CCSD(T)//ωB97X-D3(BJ) gives gaseous RhBr (name: rhodium monobromide) (remark: not checked against measurements; spin-contaminated) a vertical electron affinity of 1.57 eV, an adiabatic electron affinity of 1.64 eV and an anion vertical detachment energy of 1.64 eV.

HISS predicts that interstitial Ru in α-Al2O3 [R-3c] (net spin 1 μB at charge +3 and 0 μB at charge +2, in a metastable form at charge +3) (remark: such values missed their lab check) has a relaxation energy (charge +3, from the geometry of charge +2) of 1.16 eV, a Huang Rhys factor (charge +3, from the geometry of charge +2) of 13, an effective phonon energy (charge +3, along the +3/+2 configuration coordinate) of 81 meV, a relaxation energy (charge +2, from the geometry of charge +3) of 1.18 eV, a Huang Rhys factor (charge +2, from the geometry of charge +3) of 13 and an effective phonon energy (charge +2, along the +3/+2 configuration coordinate) of 82 meV.

B2GP-PLYP-D3(BJ)//ωB97X-D3(BJ) gives gaseous IrF(CO)3 (name: tricarbonylfluoroiridium) (remark: not checked against measurements) a vertical ionization energy of 9.43 eV, an adiabatic ionization energy of 9.34 eV, a vertical electron affinity of 1.15 eV, an adiabatic electron affinity of 1.41 eV and an anion vertical detachment energy of 1.49 eV.

r2SCAN with a full core hole gives an O atom (neighbours Ga at 1.83 Å (which has 4 O), Zn at 1.89 Å (4 O), Ga at 2.00 Å (4 O), In at 2.65 Å (6 O); 2.06 Å from the defect) at an O vacancy (charge +2; the missing O was bonded to 2 Ga and 1 Zn; nearest metals Ga at 1.9 Å, Zn at 1.9 Å, Ga at 2.0 Å, Zn at 3.2 Å and Zn at 3.3 Å) in amorphous InGaZnO4 (cooled at 3 K/ps) (remark: such values missed their lab check; a learned potential made the glass) a shift of the onset of the O K-edge absorption (relative to the same atom without the defect) of 0.59 eV and a shift of the centroid of the O K-edge absorption (relative to the same atom without the defect) of 0.15 eV.

ωB97M-V//r2SCAN+rVV10 predicts that an inhibitor layer of benzotriazole (bound by benzotriazole + OH* → C6H4N3* + H2O) on a-HfO2 (6.7 OH/nm²) (slab cell with a surface area of 1.19 nm²) (remark: r2SCAN+rVV10 missed its lab check on layers' densities and losses; one patch of a glass that a learned potential made) has a saturation coverage (until sites run out or further molecules gain over 0.5 eV less than the first) of 4.2 molecules per nm².

RPBE//rev-vdW-DF2 gives the reaction Co(Me-amd)* → Co(CH3NC(CH3)NCH2)* + H* on Co/Si-terminated CoSi(100) (Me-amd: N,N'-dimethylacetamidinate) (remark: this method puts whole depositions too far uphill) a reaction energy (each species adsorbed separately) of 0.53 eV.

PBEsol + Boltzmann transport with a constant mean free path gives ZrCuSi2 [P4/nmm, tetragonal] (crystal structure from r2SCAN) (remark: the same calculation in r2SCAN missed its lab check) an ordinary weak-field Hall coefficient at 295 K (negative if electron-like) (field along a) of 6.46 ×10⁻¹⁰ m³/C, an ordinary weak-field Hall coefficient at 295 K (negative if electron-like) (field along c) of 1.52 ×10⁻¹⁰ m³/C and an ordinary weak-field Hall coefficient at 295 K (negative if electron-like) (averaged over directions) of 4.81 ×10⁻¹⁰ m³/C.

ωB97M-V//ωB97X-D3(BJ) gives gaseous Ni(NH2) (name: amidonickel) (remark: not checked against measurements) a vertical ionization energy of 7.55 eV and a vertical electron affinity of 0.58 eV.

LAK + Boltzmann transport with a constant mean free path predicts that YNiGa2 [Cmcm, orthorhombic] (r2SCAN-relaxed structure, a < c < b) (remark: not checked against measurements) has a transverse orbital magnetoresistance Δρ/ρ (averaged over three axes, with field times mean free path at 100 T nm) of 0.98 %, a transverse orbital magnetoresistance Δρ/ρ (averaged over three axes, with field times mean free path at 1000 T nm) of 23 %, a longitudinal orbital magnetoresistance Δρ/ρ (averaged over three axes, with field times mean free path at 100 T nm) of 0.24 % and a longitudinal orbital magnetoresistance Δρ/ρ (averaged over three axes, with field times mean free path at 1000 T nm) of 6.6 %.

scalar-relativistic r2SCAN gives an isolated system of one neutral chlorine atom and one neutral zirconium atom (lowest-energy state found, classical scattering from the repulsive branch, Cl incident on Zr at rest, as a function of laboratory energy) (remark: not checked against measurements) a nuclear stopping cross section (at 139 eV) of 228 eV Å², a nuclear stopping cross section (at 417 eV) of 411 eV Å², a nuclear stopping cross section (at 1389 eV) of 670 eV Å² and a nuclear stopping cross section (at 4166 eV) of 964 eV Å².

HISS predicts that Hf on Si's site next to interstitial H in α-quartz SiO2 [P3221] (net spin 1 μB at charge 0 and 0 μB at charge -1, in a metastable form at charge 0) (remark: one charge is never the lowest (negative U)) has a mass-weighted displacement ΔQ between the charge states (0/-1) of 4.91 amu^½ Å and a largest displacement of an atom between the charge states (0/-1) of 1.07 Å.

r2SCAN+rVV10 gives a (001)-oriented ferroelectric BaTiO3 film (P4mm) sandwiched between short-circuited VN(001) electrodes (17 cation planes thick, ending in BaO, rock-salt VN strained to fit the film, abrupt single-domain model) (remark: the same calculation in HSE06 missed its lab check; carriers spilled into the film in r2SCAN+rVV10, so barriers and fields reflect a pinned band edge, not the interface) an electron barrier (interface that the polarization points away from) of -0.42 eV, an electron barrier (interface that the polarization points toward) of 0.05 eV, a hole barrier (interface that the polarization points away from) of 2.65 eV and a hole barrier (interface that the polarization points toward) of 2.18 eV.

HSE06 predicts that Ca2Rh5B4 [Fmmm, orthorhombic] (relaxed using the r2SCAN functional, a the shortest axis and c the longest) has a mean Fermi velocity of 5.35 ×10⁵ m/s.

PBE0-D3(BJ)/SMD//B3LYP-D4 gives aqueous-phase scission of the zirconium–oxygen bond in ZrF3-OZr(OH)3 (a molecular model for ZrO2) by H3PO4 (3 extra explicit H2O, [etchant] = 1 M, incoming ligand coordinates to the metal first) (remark: this method missed its lab check; the change with temperature is unreliable; the metal has fewer neighbors than in many solids, so may react far more easily than its film; the metal may hold too few waters; ωB97M-V's barriers on metals are below measured ones; forms with a further bridge, which can be much lower, were left out) a log10 of the Eyring rate per bond in s⁻¹ (80 °C, 1 mol/L of etchant) of 4.8 and a log10 of the Eyring rate per bond in s⁻¹ (160 °C, 1 mol/L of etchant) of 6.4.

r2SCAN predicts that a freestanding 1.29 nm thick membrane with (100) surface orientation, made of NiAl [Pm-3m, cubic] (9-atomic-layer slab, Al termination on both surfaces, ordered H overlayer adsorbed on the upper one at a coverage of 6.1 atoms/nm²) has a height of H above the film's highest atom of 1.60 Å and a shortest distance from adsorbed H to Al of 1.60 Å.

LAK on r2SCAN geometries predicts that an In atom (bonded to 5 O at 2.08 to 2.16 Å) in a-In–Ga–Zn–O with cation ratio In:Ga:Zn = 3:1:2 (quenched structure 1, no defects) (remark: such values missed their lab check, which had only other elements; a learned potential made the glass) has a quadrupole coupling C_Q of ¹¹⁵In of -218 MHz.

ωB97X-D3(BJ) gives the gas-phase ligand exchange WH2Cp2 + SiH2Cl2 → WHCp2Cl + SiH3Cl an activation entropy at 298 K and 1 bar (from separated reactants, singlet path) of -159.5 J/(mol K) and a zero-point contribution to the activation enthalpy (from separated reactants, singlet path) of 2.4 kJ/mol.

HISS gives regular O site near the interface between amorphous In3GaZn2O8 and amorphous HfO2 on top of it (2.5 Å into the amorphous In3GaZn2O8 from interface 1, total charge +1, reaction: O-H → H on another O, sought towards the channel's middle) (remark: one path at one site in one model; not checked against measurements) a forward barrier of 0.32 eV, a reverse barrier of 0.87 eV and a reaction energy (final less initial state) of -0.55 eV.

LAK on r2SCAN geometries predicts that an O atom (bonded to 3 Ga at 1.86 to 1.99 Å) in a-In–Ga–Zn–O with cation ratio In:Ga:Zn = 1:4:1 (quenched structure 1, no defects) (remark: such values missed their lab check; a learned potential made the glass) has a quadrupole coupling C_Q of ¹⁷O of 5.90 MHz.

r2SCAN predicts that an extra Cu atom in amorphous W50Si20N30 (relaxed from the largest voids, mean over sites) (remark: a learned potential made the glass) has a Bader charge of Cu (at rest) of -0.02 e, a Bader volume of Cu (at rest) of 11.2 Å³, a magnetic moment of Cu (at rest) of 0.0 μB and a distance from Cu to its nearest atom (at rest) of 2.15 Å.

r2SCAN+rVV10 gives Yb-substituted wurtzite AlN (16.7% cation-site substitution) (unstressed, one Al40Yb8N48 SQS, +P to −P along the lowest unconstrained path located, 48 f.u. switched) (remark: not checked against measurements) a switching barrier of 74.6 meV per formula unit.

scalar-relativistic r2SCAN gives an isolated system of one neutral silicon atom and one neutral bismuth atom (state: lowest found, ratio: interaction energy / unscreened nuclear repulsion energy) (remark: not checked against measurements; lacks spin-orbit coupling, which matters here) a screening function (1 Å apart) of 0.00866, a screening function (1.1 Å apart) of 0.00621, a screening function (1.2 Å apart) of 0.00448, a screening function (1.3 Å apart) of 0.00323, a screening function (1.4 Å apart) of 0.00229 and a screening function (1.5 Å apart) of 0.00157.

optB88-vdW//r2SCAN+rVV10 predicts that bis(acetylacetonato)dioxomolybdenum adsorbed on a full inhibitor layer of aniline (bound by aniline → C6H6N* + ½ H2; 2.6 per nm²) on bare Mo(110) (1.54 nm² cell) (remark: not checked against measurements) has a molecular adsorption energy (negative if bound) of -1.34 eV.

PBEsol predicts that interstitial Si in NiSi2 [Fm-3m] (remark: the same calculation in r2SCAN missed its lab check on diffusion in compounds; its lowest form is Si on Ni's site plus Ni interstitial) has a migration barrier of 0.65 eV and a migration barrier counted from the lowest metastable state on its path of 0.50 eV.

RPBE-D3//r2SCAN+rVV10 gives MoO2Cl2 adsorbed on bare bixbyite-structured Y2O3(111) (coverage 0.52 per nm², reacted: split into MoO2Cl (on O and Y) and Cl (on Y), 1 Mo-Cl bond opened) (remark: not checked against measurements; other products may be lower) a reactive adsorption energy from the gas (negative if exothermic) of -3.57 eV.

r2SCAN gives an Ag-on-Si substitution (Ag_Si) in ordered Ge0.25Si0.75 [P-4m2, tetragonal] (at the 2g position of the ordered alloy, a site surrounded by 2 Si and 2 Ge atoms at 2.38 Å on average) (remark: this charge state isn't settled) a distance from the Ag atom to its nearest neighbour, Si (charge +1) of 2.46 Å and a displacement of the Ag atom from the lattice site (charge +1) of 0.07 Å.

rev-vdW-DF2 gives loss of iodine to the surface, cyclo[CH(SiI2)CHCHCHCH]* → cyclo[CH(SiI)CHCHCHCH]* + I*, on Ni-terminated δ-Ni2Si(100) (axes b < a < c) (remark: not checked against measurements) a reaction energy (each species adsorbed separately) of -0.32 eV.

r2SCAN on r2SCAN+rVV10 geometries predicts that a V_Al–O_N defect pair at the 180° domain wall on the (10-10) plane of wurtzite AlN (zigzag-type inversion domain wall (IDB*), charge -2, defect occupying (0.333, 0.667, 0) and (0.333, 0.667, -0.5) of the non-polar reference cell, one per 93 Å² of wall) (remark: not checked against measurements; the defect partly reverses its neighbours; uncorrected for its images' field, which can attract the wall) has a binding energy to the wall (positive if they attract) of 0.139 eV and a size of its energy difference between the two domains of 0.847 eV.

HSE06 ΔSCF on r2SCAN geometries predicts that an In atom (with a share of the trapped electrons; neighbours O at 2.11, 2.21, 2.30 and 2.38 Å; nearest metal Zn at 2.86 Å; 1.42 Å from the defect) at an O vacancy holding one H (charge -1; as H on metal; the missing O was bonded to 1 In and 3 Zn; nearest metals In at 1.4 Å, Zn at 1.8 Å, Zn at 2.1 Å, Zn at 2.7 Å and Zn at 3.3 Å) in amorphous In-Zn oxide (In:Zn = 1:3) (remark: not checked against measurements; a learned potential made the glass; it may ionize in a larger cell; metals trap two of the electrons, and in HSE06 such forms are almost never as stable as charge +1; without the cell's charged background, about 0.2 eV higher per unit of positive charge) has a core-level In 3d binding-energy shift (relative to its element's mean in the defect-free film) of -0.63 eV.

ωB97M-V/SMD//B3LYP-D4 with no outer waters predicts that the monocation [ZnCl(H2O)5]⁺ in water solution (six-coordinate octahedral, total spin 0) has a Wiberg bond order from Zn to Cl of 0.24, a lowest Wiberg bond order from Zn to water of 0.09 and a highest Wiberg bond order from Zn to water of 0.10.

r2SCAN+rVV10 with HSE06 band edges predicts that a Ga-on-Cd substitution (Ga_Cd) in wurtzite CdS (remark: this method missed its lab check) has a highest stable charge of 1 e and a lowest stable charge of 0.00 e.

a collision-limit estimate on PBE0-D3(BJ) gives the gas-phase reaction W(CO)5(CNMe) → W(CO)5 + CNMe (CNMe: methyl isocyanide) (remark: not checked against measurements) a log10 of an upper bound on the high-pressure rate constant in s⁻¹ (200 °C) of -5.8, a log10 of an upper bound on the high-pressure rate constant in s⁻¹ (300 °C) of -1.6 and a log10 of an upper bound on the high-pressure rate constant in s⁻¹ (400 °C) of 1.4.